crystal  space group  theory  remark  result
monoclinic Rb2Sr2TeO6  #12  r2SCAN meta-GGA  -  electron effective mass 0.50 m_e
orthorhombic V2Ni3Ga  #65  r2SCAN meta-GGA  -  reflectance (450 nm) 56 %; reflectance (550 nm) 56 %; reflectance (633 nm) 54 %; reflectance (650 nm) 54 %
Cu2TeS  R3m  r2SCAN meta-GGA  -  states at the Fermi level 0.82 per eV per atom
Na2MgZnF6  P21/c  r2SCAN meta-GGA  -  mean Bader basin volume (Na) 8.1 Å³; mean Bader basin volume (Mg) 4.4 Å³; mean Bader basin volume (Zn) 8.4 Å³; mean Bader basin volume (F) 14.1 Å³
monoclinic ScPt2Si3  #12  r2SCAN meta-GGA  -  plasma frequency 3.10 eV; rms Fermi velocity 3.87 ×10⁵ m/s; resistivity times mean free path 22.1 ×10⁻¹⁶ Ω m²; lowest plasma frequency 2.08 eV; highest plasma frequency 3.63 eV; resistivity times mean free path along best axis 14.9 ×10⁻¹⁶ Ω m²
orthorhombic Mn3Ir4Ga  #47  r2SCAN meta-GGA  metallic, and in good metals electrons carry most of the heat  bulk over shear modulus 2.09; longitudinal sound speed 5.06 km/s; transverse sound speed 2.73 km/s; mean sound speed 3.05 km/s; Debye temperature 377 K; minimum lattice thermal conductivity 1.0 W/(m K)
monoclinic C14H16ClNO2  #4  r2SCAN+rVV10  -  quadrupole coupling size (Cl) 67.8 MHz; highest NQR line (Cl) 34.0 MHz
Mg8Au3Bi2  Cmmm  r2SCAN meta-GGA  -  plasma frequency 3.27 eV; rms Fermi velocity 6.60 ×10⁵ m/s; resistivity times mean free path 31.4 ×10⁻¹⁶ Ω m²; lowest plasma frequency 2.96 eV; highest plasma frequency 3.63 eV; resistivity times mean free path along best axis 25.6 ×10⁻¹⁶ Ω m²